r2SCAN+rVV10 gives Ti3CBi in Pm-3m a bulk elastic modulus of 138 GPa.
r²SCAN gives Co4Zn2GaGe in R-3m a bulk elastic modulus of 164 GPa.
r²SCAN predicts that HfGeSe in P4/nmm has a bulk elastic modulus of 117 GPa.
r²SCAN gives orthorhombic LaPtSi2 in Cmcm, #63 a bulk elastic modulus of 124 GPa.
r²SCAN gives TlBC4N4 in I41/a a bulk elastic modulus of 13 GPa.
r²SCAN predicts that orthorhombic Lu3AlO6 in Cmc21, #36 has a bulk elastic modulus of 166 GPa.
r²SCAN gives orthorhombic YCoAl2 in Cmcm, #63 a bulk elastic modulus of 95 GPa.
r2SCAN+rVV10 predicts that monoclinic C2O2N2Br2 in P21/c, #14 has a bulk elastic modulus of 13 GPa.
r²SCAN predicts that tetragonal Cu16ZnFe7Sn8Se32 in I-42m, #121 has a bulk elastic modulus of 64 GPa.
r²SCAN gives cubic Ba3Nb4O12 in Im-3m, #229 a bulk elastic modulus of 192 GPa.
r2SCAN+rVV10 predicts that orthorhombic MnSI in Pmmn, #59 has a bulk elastic modulus of 27 GPa.
r²SCAN gives tetragonal Hg4CdSe5 in I-4, #82 a bulk elastic modulus of 50 GPa.